{"formula": "V2N", "sg": "P-31m, trigonal", "case": "Re impurity, element-rich limits at μi = μi(pure element) or where a vacancy formation energy reaches zero, other compounds neglected", "xc": "optB86b-vdW on r²SCAN geometries", "remark": "the same calculation in r2SCAN missed its lab check", "equilibrium activation energy Q for diffusion via V vacancies in the V-rich limit, measured from its lowest-energy site [eV]": 5.78, "equilibrium activation energy Q for diffusion via V vacancies in the N-rich limit, measured from its lowest-energy site [eV]": 4.13}